First-principles data

## elpasolite Cs2NaScBr6 in Fm-3m, (110) surface
r2SCAN+rVV10 results
surface energy: 0.29 J/m2

## BaSe2 in I4/mcm
r2SCAN+rVV10 results
calculated least direct gap: 1.75 eV

## RbBa₂O₅P in I4/mcm, #140
r²SCAN results
shear modulus: 35 GPa
Young's modulus: 89 GPa

## SnHgCu₂Te₄ in Pnma, #62
r2SCAN+rVV10 results
formation energy: -0.13 eV/atom

## AuPt₇Mg₂ in P4/mmm, #123
r²SCAN results
magnetic moment: 0.00 μB/atom

## CsTa10Nb4W12S4 in P4/mmm
r²SCAN results
density: 13.54 g/cm³
energy above competing phases: 38 meV/atom
cohesive energy: 7.27 eV/atom
states at Fermi level: 0.60 per eV per atom

## magnesium indium telluride in P4̄2m, #111
PBEsol, with faces that a learned potential relaxed and DFT didn't results
formation energy of a 5 nm particle, from slabs that a learned potential relaxed and DFT didn't: -0.292 eV per atom

## Hg₂Ag₂SiSeS₄ in C2, #5
r²SCAN results
volume: 23.8 Å³/atom

## HgMo3Te3 in P63/m, (11-20) surface
RPBE results
adsorption energy of H by RPBE: 0.70 eV
adsorption energy of OH by RPBE: 1.39 eV
adsorption energy of H less that of OH by RPBE: -0.69 eV

## Zn₂₉Zr₁₆Li₃ in R32, #155
r²SCAN results
density: 7.03 g/cm³
energy above competing phases: 15 meV/atom
cohesive energy: 3.21 eV/atom
states at Fermi level: 0.39 per eV per atom

## Zn₂SiS₄ in C222₁, #20
r²SCAN results
energy above competing phases: 62 meV/atom

## La₂BC(201) slab in C2/m, #12
r²SCAN results
surface energy: 0.91 J/m2

## thallium perrhenate in Pbcn, #60
HSE06 results
calculated least direct gap: 3.89 eV

## SnSrTe₂ in P3̄m1, #164
HSE06 results
calculated band gap: 0.96 eV

## Mo₂V₂O₁₁ in R3̄m, #166
r2SCAN+rVV10 results
density: 3.80 g/cm³
energy above competing phases: 117 meV/atom
cohesive energy: 5.72 eV/atom

## Hf₈N in P3̄m1, #164
r²SCAN results
formation energy: -0.48 eV/atom

## orthorhombic beryllium silicon nitride in Pna2₁, #33
DD-r2SCANH results
calculated band gap: 7.54 eV

## A15 PtV₃(100) slab in Pm3̄n, #223
r²SCAN results
surface energy: 2.75 J/m2

## WMgN₂ in P6̄m2, #187, elements: metals
r²SCAN results
energy of the cheapest swap of two unlike atoms: 5.01 eV

## Ti₂YCeLa₂O₁₀ in Pm, #6
r²SCAN results
formation energy: -3.66 eV/atom

## W₅Sc₂B₇(151) slab in Cmcm, #63
r²SCAN results
surface energy: 2.83 J/m2

## Hf₂CN₄ in P3̄m1, #164
r²SCAN results
volume: 12.3 Å³/atom

## ThCuRbSeS₂ in Cmcm, #63
r²SCAN results
volume: 27.9 Å³/atom

## Na3Zn4InF12 in Pm
r2SCAN+rVV10 results
formation energy: -2.65 eV/atom